Formula  Symmetry  Method  K0 [GPa]
Cu4Co3AlO8  R-3m  r2SCAN+U  196
tetragonal YZr2N3  I4/mmm  r2SCAN  226
Ga3GeSbAs2  Imm2  r2SCAN+rVV10  67
monoclinic NaGdTiMoO6  P2_1  r2SCAN+U  174
rhombohedral InBi3  R-3m  r2SCAN+rVV10  52
monoclinic MgIn2Te2Se2  C2  r2SCAN+rVV10  30
MgHg2ZnTe4  I-42m  r2SCAN+rVV10  44
rhombohedral Fe3Sn2S2  R-3m  r2SCAN  77
tetragonal HfZrCu2  P4mm  r2SCAN  129
monoclinic NaW3Te3  C2/m  r2SCAN+rVV10  29
cubic YAuPb  F-43m  r2SCAN+rVV10  84
monoclinic Cu2HgZnBr6  C2  r2SCAN+rVV10  25
orthorhombic Be2Ga2O5  Ima2  PBEsol  182
cubic NaSc3O3N  Pm-3m  r2SCAN  184
LuSc2Se6  P-3m1  r2SCAN+rVV10  34
orthorhombic ZnPt3O7  Pmn2_1  r2SCAN  117